## hexagonal NbSiC₂ (space group P6₃mc, #186)
DFT-LDA results
remark: without LO-TO splitting
highest Γ-point phonon frequency: 724 cm^-1

## trigonal YGe₂SbTe₅ (space group P3m1, #156)
rev-vdW-DF2 results
lattice parameter a: 4.276 Å
unit-cell parameter c: 17.22 Å

## NiAl5 (space group C2/m), (100) surface, 13.3 Å film
DFT (PBE) results
mean nearest-neighbour distance: 2.595 Å
film thickness measured between the outermost atomic centers: 11.69 Å
shortest interatomic distance: 2.516 Å

## orthorhombic Na₃AlP₂ (space group Ibam, #72), Te replacing P (TeP), x_Te = 6.25%
r2SCAN meta-GGA results
remark: doubtful: the moment doesn't fit the electron count, so bands are partly filled on this k-mesh
M_tot per cell: 0.500 μB
maximum local spin moment: 0.031 μB

## orthorhombic AgGaOS (space group Pmm2, #25), Cl replacing S (ClS), x_Cl = 25%
vdW-DF-cx results
average DOS within approximately ±0.4 eV of the Fermi level: 0.141 states/eV per atom

## LuNiP (space group F-43m), (110) surface, 8.2 Å film
DFT (PBEsol) results
electron affinity (EA): 3.20 eV

## tetragonal Rb₄SrMgZn₂F₁₂ (space group I4/mmm, #139)
DFT (PBEsol) results
formation energy: -2.94 eV/atom

## FeNiB2 (space group Pmn21), (100) surface, 4.6 Å film
DFT (PBE) results
remark: doubtful
average DOS within approximately ±0.2 eV of the Fermi level: 0.465 states/eV per atom